Relaxed structures from a DFT study of Fe on In's site at the In core of the 30° Shockley partial in InP (F-43m)

They can include metastable forms and reference structures, such as a clean host or a free molecule. Learned potentials proposed many of the starting structures, and made any amorphous part.

The defect in the dipole's cell (FeIn287P288, charge +1, net moment 4 μB), relaxed in r2SCAN:
576
Lattice="22.3452 -20.4671 0.9988 21.172 20.4671 -0.9253 0 0 16.707" pbc="T T T"
P 13.006 9.788 -0.4
P 27.514 9.777 -0.252
In 15.43 10.641 -0.28
In 29.911 10.635 -0.342
P 15.457 13.208 -0.267
P 17.896 6.389 -0.223
P 25.144 6.372 -0.186
In 20.314 7.228 -0.185
In 27.547 7.224 -0.241
P 20.284 9.784 -0.206
In 22.697 10.628 -0.2
P 22.698 13.185 -0.166
In 17.884 14.05 -0.183
In 25.104 14.035 -0.199
P 22.813 2.966 -0.097
In 17.971 3.837 -0.148
In 25.216 3.817 -0.116
P 17.952 16.61 -0.101
P 25.128 16.59 -0.119
In 20.378 17.474 -0.07
In 15.863 0.442 0.04
In 22.952 0.413 0.035
P 13.525 -0.48 0.143
In 20.705 -2.984 0.176
In 13.55 -3.035 0.295
In 27.99 -2.99 0.255
P 30.526 -7.235 0.402
P 32.971 -3.753 0.392
In 11.177 -6.568 0.484
In 32.944 -6.335 0.495
P 11.227 -4.052 0.494
P 8.739 -7.29 0.619
In 6.346 -3.009 0.737
In 35.408 -2.925 0.837
P 6.389 -0.446 0.87
In 4.055 0.467 0.986
P 42.912 -0.431 1.073
In 40.506 0.428 1.116
P 35.594 -0.387 1.233
P 4.407 3.001 1.241
In 6.859 3.83 1.305
P 6.921 6.387 1.422
In 35.919 3.888 1.505
P 9.974 -0.638 1.633
P 35.969 6.438 1.553
In 9.359 7.201 1.62
P 11.893 2.92 1.72
P 33.515 3.126 1.696
In 31.146 7.282 1.708
P 31.133 9.827 1.732
In 11.793 10.666 1.67
In 14.304 3.825 1.849
P 14.245 6.382 1.768
P 28.764 6.385 1.839
P 16.651 9.791 1.818
In 26.311 10.627 1.845
In 28.825 3.827 1.912
P 21.527 6.377 1.911
In 16.668 7.232 1.853
In 23.938 7.222 1.903
P 23.904 9.779 1.887
In 19.072 10.636 1.878
P 19.087 13.195 1.908
P 26.305 13.182 1.876
In 21.503 14.047 1.929
P 31.251 -0.461 2.028
P 19.187 2.976 1.962
P 26.43 2.967 1.976
In 21.6 3.821 1.982
P 21.56 16.606 2.014
In 23.973 17.469 1.993
P 24.178 -0.444 2.13
In 12.245 0.409 2.145
In 19.357 0.427 2.143
In 26.574 0.415 2.106
In 21.927 -16.621 2.238
P 16.955 -0.425 2.19
P 19.515 -17.484 2.278
P 22.001 -14.064 2.33
In 24.418 -13.214 2.339
In 21.995 -6.393 2.343
P 21.929 -3.838 2.27
In 17.105 -2.979 2.302
In 24.341 -2.995 2.281
In 33.497 0.656 2.316
In 17.199 -13.188 2.392
P 24.442 -10.655 2.373
P 17.202 -10.636 2.424
In 19.611 -9.792 2.375
In 26.863 -9.813 2.42
P 26.853 -7.253 2.392
P 19.584 -7.237 2.359
In 14.754 -6.402 2.447
P 14.711 -3.846 2.409
P 29.229 -3.847 2.372
In 31.645 -2.962 2.413
In 29.274 -6.405 2.469
In 9.962 -3.104 2.477
P 31.726 -10.69 2.566
In 12.375 -9.815 2.566
P 12.358 -7.267 2.609
P 34.161 -7.224 2.608
In 7.534 -6.44 2.716
In 36.595 -6.401 2.818
P 7.559 -3.888 2.775
In 7.819 0.427 2.802
P 36.656 -3.84 2.9
In 39.102 -3.008 3
P 2.957 -0.437 3.088
In 0.565 0.435 3.132
P 39.359 -0.458 3.212
In 36.974 0.381 3.296
P 8.134 2.926 3.377
P 37.097 2.961 3.553
In 10.592 3.722 3.747
P 10.583 6.306 3.731
In 34.776 7.275 3.658
In 32.381 3.988 3.817
P 32.349 6.513 3.802
In 13 7.209 3.838
P 13.005 9.783 3.777
In 29.927 10.654 3.834
In 27.558 7.236 3.93
P 27.526 9.791 3.924
In 15.43 10.632 3.899
P 15.456 13.196 3.916
P 15.528 2.971 3.975
P 30.041 2.966 3.988
In 17.955 3.82 4.033
P 17.887 6.378 3.954
P 25.155 6.378 3.99
In 20.307 7.225 3.992
P 20.284 9.784 3.969
In 22.699 10.635 3.976
P 22.711 13.195 4.008
In 17.881 14.039 4.001
In 25.121 14.052 3.977
P 22.822 2.97 4.079
In 25.223 3.822 4.058
P 17.944 16.598 4.093
P 25.185 16.615 4.055
In 20.365 17.462 4.114
P 27.742 -0.455 4.231
P 20.593 -0.435 4.221
In 15.666 0.426 4.241
In 22.988 0.419 4.214
In 30.129 0.39 4.162
P 23.124 -17.476 4.322
In 25.547 -16.615 4.334
In 18.316 -16.623 4.379
P 25.626 -14.058 4.431
In 20.799 -13.206 4.424
P 23.207 -7.243 4.439
P 18.322 -3.838 4.384
P 25.564 -3.849 4.389
In 20.724 -2.987 4.354
In 27.98 -3 4.433
P 13.225 -0.435 4.371
P 18.39 -14.062 4.465
In 28.052 -13.213 4.502
P 28.089 -10.651 4.52
P 20.813 -10.648 4.461
In 16.004 -9.794 4.523
In 23.227 -9.801 4.458
P 15.977 -7.244 4.519
In 18.38 -6.391 4.451
In 25.626 -6.406 4.468
In 13.477 -2.985 4.476
P 13.604 -10.651 4.62
In 30.517 -9.804 4.634
P 30.532 -7.229 4.575
P 32.988 -3.735 4.555
In 11.114 -6.357 4.67
In 32.95 -6.322 4.666
P 11.059 -3.767 4.688
P 8.734 -7.261 4.796
In 6.431 -3.002 4.905
In 35.457 -2.977 4.999
P 6.726 -0.441 4.994
In 4.278 0.426 5.129
In 33.598 0.654 5.124
P 42.885 -0.445 5.275
In 40.504 0.432 5.336
P 35.845 -0.472 5.437
P 4.44 2.98 5.406
In 6.88 3.813 5.462
P 6.931 6.376 5.585
In 35.959 3.908 5.656
P 35.984 6.452 5.732
In 9.363 7.201 5.789
In 11.793 10.666 5.844
P 11.841 2.886 5.927
P 33.578 3.101 5.873
P 14.23 6.359 5.949
In 31.142 7.297 5.907
P 31.132 9.837 5.917
In 14.274 3.794 6.037
P 28.762 6.389 6.015
In 16.657 7.217 6.03
P 16.647 9.78 5.998
In 26.309 10.622 6.018
P 19.193 2.977 6.135
In 28.822 3.832 6.052
P 21.527 6.378 6.085
In 23.938 7.222 6.075
P 23.902 9.778 6.061
In 19.069 10.627 6.056
P 19.09 13.188 6.087
P 26.297 13.176 6.057
In 21.506 14.044 6.103
P 31.496 -0.376 6.243
P 26.43 2.968 6.154
In 21.604 3.823 6.155
P 21.568 16.604 6.186
In 23.979 17.477 6.154
P 16.975 -0.434 6.288
P 24.173 -0.443 6.329
In 19.371 0.427 6.281
In 26.566 0.416 6.311
In 21.926 -16.613 6.417
P 19.515 -17.478 6.455
P 22.002 -14.056 6.507
In 24.416 -13.199 6.517
P 24.446 -10.642 6.549
P 19.585 -7.233 6.544
In 21.997 -6.391 6.525
P 14.712 -3.854 6.536
P 21.931 -3.836 6.457
P 29.261 -3.821 6.54
In 17.105 -2.986 6.459
In 24.343 -2.995 6.464
In 17.215 -13.181 6.566
P 17.207 -10.629 6.608
In 19.616 -9.787 6.555
In 26.869 -9.8 6.599
P 26.866 -7.238 6.567
In 14.76 -6.408 6.604
In 29.29 -6.386 6.641
In 31.678 -2.913 6.577
In 12.104 0.402 6.565
P 31.727 -10.69 6.74
In 12.377 -9.819 6.699
P 12.361 -7.273 6.697
P 34.16 -7.224 6.781
In 7.528 -6.455 6.906
In 9.926 -3.102 6.916
In 36.598 -6.419 7.006
P 7.527 -3.908 6.996
P 36.658 -3.858 7.095
In 39.097 -3.003 7.19
P 2.994 -0.427 7.187
In 7.676 0.444 7.228
In 0.598 0.437 7.272
P 39.345 -0.45 7.436
In 36.98 0.465 7.509
P 8.088 2.963 7.579
P 9.93 -0.629 7.741
P 37.118 3.012 7.732
In 34.771 7.297 7.827
In 10.56 3.742 7.943
In 32.37 3.92 7.949
P 10.574 6.321 7.91
P 32.365 6.463 7.974
In 12.996 7.214 8.015
P 13.005 9.787 7.952
In 29.911 10.636 8.019
P 15.556 2.976 8.147
P 17.894 6.39 8.131
In 27.547 7.224 8.106
P 20.283 9.784 8.148
P 27.513 9.777 8.101
In 15.433 10.63 8.08
P 15.462 13.195 8.103
P 30.018 3.001 8.161
In 17.969 3.838 8.204
In 25.217 3.82 8.233
P 25.144 6.374 8.168
In 20.312 7.229 8.167
In 22.696 10.629 8.153
P 22.697 13.186 8.188
In 17.888 14.041 8.179
In 25.103 14.035 8.154
P 25.127 16.59 8.236
In 30.205 0.457 8.281
P 22.814 2.968 8.257
P 17.959 16.602 8.271
In 20.385 17.469 8.293
P 20.551 -0.428 8.406
P 27.824 -0.439 8.395
In 15.861 0.442 8.393
In 22.958 0.416 8.401
P 23.135 -17.474 8.493
In 25.56 -16.616 8.495
In 20.708 -2.981 8.532
P 13.523 -0.48 8.496
In 18.351 -16.608 8.564
P 18.4 -14.052 8.645
P 25.631 -14.058 8.598
In 20.809 -13.199 8.605
P 20.822 -10.642 8.639
In 23.236 -9.794 8.637
P 23.22 -7.237 8.616
In 18.368 -6.384 8.63
In 25.638 -6.394 8.644
P 18.3 -3.828 8.563
P 25.585 -3.836 8.565
In 13.549 -3.035 8.648
In 28.006 -2.991 8.603
In 28.06 -13.225 8.669
P 28.09 -10.658 8.695
In 15.99 -9.786 8.7
P 15.959 -7.232 8.699
P 32.968 -3.752 8.73
P 13.578 -10.619 8.796
In 30.516 -9.809 8.81
P 30.527 -7.233 8.752
In 11.176 -6.567 8.837
In 32.946 -6.341 8.844
P 11.226 -4.052 8.848
P 8.739 -7.289 8.976
In 6.345 -3.009 9.09
In 35.418 -3.005 9.169
P 6.389 -0.445 9.226
In 4.055 0.468 9.345
P 42.946 -0.438 9.453
In 40.554 0.432 9.52
P 35.72 -0.449 9.557
P 4.405 3.002 9.596
In 6.858 3.831 9.658
In 35.99 3.922 9.843
P 6.92 6.387 9.776
P 35.979 6.459 9.901
P 9.973 -0.638 9.984
In 9.359 7.201 9.974
In 11.793 10.665 10.023
In 33.566 0.669 10.095
P 11.892 2.92 10.073
P 33.569 3.157 10.071
P 14.244 6.382 10.121
In 31.152 7.274 10.076
P 31.136 9.82 10.092
In 14.303 3.825 10.202
In 28.811 3.843 10.249
P 28.762 6.395 10.193
In 16.668 7.23 10.209
P 16.652 9.789 10.18
P 23.902 9.781 10.239
In 19.073 10.633 10.235
In 26.309 10.628 10.196
P 26.304 13.183 10.228
P 19.184 2.977 10.314
P 26.428 2.968 10.327
In 21.596 3.824 10.333
P 21.524 6.378 10.263
In 23.934 7.225 10.254
P 19.09 13.192 10.269
In 21.506 14.044 10.286
P 21.564 16.602 10.376
In 23.976 17.468 10.351
P 16.95 -0.426 10.543
P 24.207 -0.436 10.488
P 31.373 -0.437 10.455
In 12.243 0.409 10.498
In 19.351 0.428 10.496
In 26.612 0.418 10.476
P 19.532 -17.478 10.642
In 21.943 -16.615 10.597
P 21.938 -3.832 10.623
In 24.352 -2.989 10.637
P 22.008 -14.058 10.686
In 17.216 -13.178 10.743
In 24.425 -13.207 10.694
P 24.448 -10.647 10.727
In 19.617 -9.785 10.728
P 19.589 -7.231 10.713
P 26.864 -7.241 10.745
In 22.001 -6.387 10.697
P 29.252 -3.827 10.726
In 17.104 -2.979 10.656
P 17.207 -10.628 10.776
In 26.869 -9.804 10.774
In 14.754 -6.403 10.801
In 29.286 -6.394 10.822
P 14.71 -3.846 10.763
In 9.962 -3.103 10.83
In 31.685 -2.987 10.786
P 31.726 -10.689 10.921
In 12.375 -9.816 10.918
P 12.357 -7.268 10.962
P 34.158 -7.224 10.963
In 7.533 -6.438 11.07
P 7.559 -3.887 11.129
In 36.591 -6.404 11.181
In 7.822 0.428 11.156
P 36.641 -3.836 11.271
In 39.089 -3.007 11.358
P 2.966 -0.439 11.452
In 0.578 0.436 11.511
P 39.307 -0.448 11.578
In 36.942 0.458 11.689
P 8.135 2.928 11.731
P 37.11 3.01 11.921
In 34.776 7.271 12.014
In 10.593 3.723 12.101
P 10.584 6.307 12.085
P 13.005 9.785 12.131
In 32.356 3.927 12.208
P 32.362 6.462 12.156
In 13.001 7.211 12.192
In 29.926 10.656 12.187
P 15.528 2.971 12.328
P 30.006 2.993 12.342
P 17.887 6.376 12.31
P 25.149 6.381 12.341
In 20.307 7.224 12.347
In 27.55 7.241 12.283
P 20.285 9.782 12.325
P 27.524 9.795 12.276
In 15.428 10.639 12.257
In 22.7 10.633 12.331
P 15.452 13.206 12.28
In 25.123 14.051 12.331
P 22.816 2.971 12.428
In 17.954 3.819 12.387
In 25.215 3.827 12.406
P 22.714 13.193 12.364
In 17.878 14.045 12.357
P 25.189 16.613 12.411
P 17.935 16.606 12.451
In 20.36 17.464 12.47
P 20.589 -0.436 12.569
P 27.826 -0.435 12.586
In 15.663 0.426 12.594
In 22.983 0.42 12.556
In 30.22 0.454 12.582
P 23.129 -17.474 12.685
In 18.346 -16.607 12.743
In 25.552 -16.613 12.692
P 18.321 -3.839 12.737
P 25.582 -3.836 12.742
In 20.723 -2.988 12.706
P 13.223 -0.435 12.724
P 18.394 -14.05 12.822
P 25.627 -14.056 12.787
In 20.805 -13.198 12.78
P 20.817 -10.64 12.815
In 23.233 -9.794 12.812
P 23.216 -7.235 12.793
In 18.379 -6.393 12.804
In 25.636 -6.395 12.823
In 13.476 -2.986 12.83
In 28.002 -2.987 12.793
In 28.052 -13.213 12.856
P 28.088 -10.65 12.874
In 16.002 -9.798 12.877
P 15.976 -7.247 12.872
P 30.526 -7.231 12.931
P 32.972 -3.757 12.931
P 13.601 -10.657 12.972
In 30.515 -9.806 12.989
In 11.114 -6.359 13.024
In 32.945 -6.341 13.029
P 11.058 -3.768 13.041
P 8.734 -7.259 13.15
In 6.433 -3.001 13.259
In 35.411 -2.932 13.345
P 6.733 -0.441 13.35
In 4.288 0.426 13.487
P 42.854 -0.442 13.632
P 35.545 -0.367 13.666
In 40.464 0.431 13.706
P 4.444 2.98 13.763
In 6.883 3.814 13.816
P 6.932 6.377 13.939
In 35.933 3.908 14.032
Fe 33.544 0.701 14.145
P 35.968 6.449 14.092
In 9.364 7.202 14.143
P 33.562 3.011 14.231
In 11.795 10.667 14.2
P 11.842 2.886 14.281
P 14.231 6.36 14.303
In 31.146 7.286 14.253
P 31.132 9.828 14.262
In 14.275 3.795 14.391
In 28.795 3.848 14.427
P 21.527 6.376 14.439
P 28.756 6.4 14.366
In 16.657 7.218 14.384
In 23.937 7.222 14.431
P 16.648 9.781 14.351
P 23.902 9.777 14.416
In 19.07 10.629 14.409
In 26.309 10.622 14.374
P 19.091 13.189 14.438
P 26.298 13.175 14.411
P 19.192 2.976 14.488
P 26.412 2.967 14.5
In 21.603 3.822 14.508
In 21.507 14.044 14.456
P 21.569 16.604 14.537
In 23.98 17.477 14.506
P 16.973 -0.436 14.64
P 31.536 -0.361 14.645
In 19.368 0.426 14.631
In 26.558 0.414 14.638
P 24.166 -0.445 14.664
P 19.513 -17.48 14.822
In 21.925 -16.613 14.778
P 21.93 -3.838 14.808
In 17.104 -2.987 14.811
In 24.342 -2.996 14.815
P 22 -14.056 14.863
In 17.205 -13.187 14.925
In 24.415 -13.199 14.872
P 24.446 -10.641 14.903
In 19.611 -9.791 14.909
P 19.583 -7.235 14.897
P 26.868 -7.236 14.923
In 21.995 -6.393 14.878
P 14.711 -3.856 14.889
P 29.263 -3.815 14.905
In 12.105 0.402 14.92
P 17.201 -10.635 14.963
In 26.869 -9.798 14.954
In 14.759 -6.41 14.958
In 29.291 -6.383 15.002
In 31.683 -2.916 14.963
P 31.728 -10.689 15.094
In 12.375 -9.823 15.054
P 12.36 -7.276 15.05
P 34.158 -7.224 15.141
In 7.528 -6.454 15.259
P 7.528 -3.907 15.35
In 9.927 -3.102 15.27
In 36.583 -6.377 15.354
P 36.622 -3.807 15.444
In 39.069 -2.982 15.537
P 2.99 -0.427 15.537
In 0.593 0.435 15.618
In 7.681 0.445 15.583
P 39.201 -0.421 15.758
In 36.778 0.458 15.827
P 8.091 2.964 15.933
P 9.932 -0.629 16.096
P 37.08 3.001 16.096
In 34.758 7.29 16.197
In 10.562 3.743 16.298
In 32.359 3.899 16.31
P 10.576 6.321 16.264
P 32.354 6.45 16.317
In 12.997 7.215 16.369
P 15.558 2.975 16.501
P 29.995 2.995 16.505
In 30.146 0.446 16.626
P 27.767 -0.445 16.728
P 23.136 -17.477 16.848
In 25.56 -16.616 16.849
P 20.546 -0.431 16.754
In 18.315 -16.618 16.92
P 18.298 -3.831 16.916
P 25.573 -3.844 16.917
P 18.387 -14.06 17.001
P 25.63 -14.059 16.952
In 20.797 -13.205 16.959
In 28.059 -13.226 17.022
P 28.09 -10.66 17.048
P 20.816 -10.648 16.992
In 23.23 -9.8 16.991
P 23.213 -7.243 16.969
In 18.365 -6.387 16.983
In 25.631 -6.4 16.999
In 15.986 -9.791 17.056
P 15.956 -7.235 17.053
P 13.574 -10.625 17.152
In 30.515 -9.81 17.164
